A neutral S vacancy (next to 2 In and 1 Sc) in a sheet of ScInS3 (20-atom cell, from the pure elements) was studied in r2SCAN, where its formation energy equals 2.18 eV.

Within MACE-MPA-0 (machine-learned potential), substitutional Br on the Te site (6-fold site) in Sn2Sb2STe4 [P-3m1] (1 in every 16 substituted) (remark: doubtful: it includes the strain energy of another functional's geometry) is found to have a substitution energy of -0.43 eV.

A slab model of the (110) surface of La2AgCu (roughly 8 angstroms thick) was studied in v2-sregTM, where its density of states within about 0.2 eV of the Fermi level equals 1.219 states/eV per atom.

Within PBEsol, FeIr2Al4 [P4/mmm] is found to have a volume of 14.3 Å³/atom.

Within HSE06, the (11-20) surface of LaPdP [P63/mmc] (6.3 Å film) is found to have an ionization energy of 3.60 eV.

Within r2SCAN, a neutral vacant Ti site in TiMo5Ir2 [P-4m2] (calculated in a cell of 32 atoms) is found to have a density of states within about 0.4 eV of the Fermi level of 0.909 states/eV per atom.

Substitutional Pt on the Au site (next to 2 Au and 10 Cu) in Au3Cu13 [Amm2] (1 in every 6 substituted) was studied in PBEsol, where its density of states within about 0.4 eV of the Fermi level equals 0.300 states/eV per atom.

Within r2SCAN+SOC, a (110)-oriented surface of GaGe2Sb [I-42d] (10.4 Å thick film) (remark: doubtful: it includes the strain energy of another functional's geometry) is found to have a surface energy of 0.80 J/m2.

Within rVV10, Cd2Hg2S2SeTe [Amm2] (remark: doubtful: it includes the strain energy of another functional's geometry) is found to have a formation energy of -0.33 eV/atom.

Within LDA, substitutional Pt on the Cu site in Au3Cu2 [I4/mmm] (1 in every 10 substituted) is found to have a density of states within about 0.4 eV of the Fermi level of 0.280 states/eV per atom.

Substitutional Al on the Ga site in RhPtGa4 [P4/mmm] (1 in every 16 substituted) was studied in PBEsol, where its substitution energy equals -0.41 eV.

The (100) surface of Li2TlAsS4 [I-42m] (6.6 Å film) was studied in rev-vdW-DF2 (remark: doubtful: it includes the strain energy of another functional's geometry), where its surface energy equals 0.39 J/m2.